DFT results

SCAN+rVV10 predicts that Ag substituting for Li in LiH2AsOF6 [Imma] (1 in 4) has a theoretical widest DOS gap near the Fermi level E_F of 3.117 eV and a theoretical energy separation between the highest filled and lowest empty states of 3.117 eV. TASK gives an Ir atom occupying a Hf lattice site (Ir_Hf) in scheelite hafnium germanate (1 in 10) a theoretical widest DOS gap near the Fermi level E_F of 2.176 eV and a theoretical energy separation between the highest filled and lowest empty states of 0.740 eV. TPSSh gives a Ti atom occupying a Ge lattice site (Ti_Ge) in GeAs2Te4 [R-3m, rhombohedral] (1 in 4) (remark: doubtful: the moment doesn't fit the electron count, so bands are partly filled on this k-mesh) a theoretical widest DOS gap near the Fermi level E_F of 0.277 eV, a theoretical energy separation between the highest filled and lowest empty states of 0.000 eV, a M_tot per cell of 1.5 Bohr magnetons and a maximum site-projected spin moment of 1.050 Bohr magnetons. HSE predicts that a Ga atom occupying a Hg lattice site (Ga_Hg) (site 1 of 3) in ordered Cd0.625Hg0.375Se0.5Te0.5 [Pm, monoclinic] (1 in 6) has a theoretical widest DOS gap near the Fermi level E_F of 0.429 eV and a theoretical energy separation between the highest filled and lowest empty states of 0.000 eV. HISS+SOC predicts that Ca10H10BrCl19 [P1, triclinic] has a theoretical widest DOS gap near the Fermi level E_F of 7.722 eV and a theoretical energy separation between the highest filled and lowest empty states of 7.722 eV. When undoped Cu2CdSiS4 (wurtz-stannite, Pmn21) is measured, the band gap is 2.45 eV (300 K, indirect). DD-r²SCANH predicts that Ti substituting for Cd in Cu2CdSiS4 [Pmn21] (1 in 4) has a theoretical widest DOS gap near the Fermi level E_F of 2.053 eV, a theoretical energy separation between the highest filled and lowest empty states of 2.053 eV, a M_tot per cell of 2 Bohr magnetons and a maximum site-projected spin moment of 1.581 Bohr magnetons. LC-ωPBE predicts that MnBi2PdO6 [R3, rhombohedral] (remark: not the ground state) has a theoretical widest DOS gap near the Fermi level E_F of 6.797 eV, a theoretical energy separation between the highest filled and lowest empty states of 6.797 eV and a maximum site-projected spin moment of 2.799 Bohr magnetons. HSE06+D3(BJ) gives a neutral F interstitial in Bi3SbSe3Te3 [Cm] (30-atom cell) a theoretical widest DOS gap near the Fermi level E_F of 0.561 eV and a theoretical energy separation between the highest filled and lowest empty states of 0.000 eV. BLYP gives an As atom occupying a Hg lattice site (As_Hg) (site 1 of 2) in Hg2Cd4SSe5 [R3, rhombohedral] (1 in 4) a theoretical widest DOS gap near the Fermi level E_F of 0.778 eV and a theoretical energy separation between the highest filled and lowest empty states of 0.000 eV. HSE gives a Se atom occupying a P lattice site (Se_P) (site 3 of 3) in ordered GaP0.875As0.125 [Fmm2, orthorhombic] (1 in 14) a theoretical widest DOS gap near the Fermi level E_F of 1.932 eV and a theoretical energy separation between the highest filled and lowest empty states of 0.000 eV. HSEsol predicts that an Ag atom occupying a Mg lattice site (Ag_Mg) (site 2 of 6) in ordered Mg0.75Zn0.25O [R3m, rhombohedral] (16.7% Ag) (remark: doubtful) has a theoretical widest DOS gap near the Fermi level E_F of 1.711 eV. HSEsol predicts that a neutral Ge-on-Ca antisite in Ca4GeSe5 [I4] (30-atom cell) has a theoretical widest DOS gap near the Fermi level E_F of 2.697 eV and a theoretical energy separation between the highest filled and lowest empty states of 2.697 eV.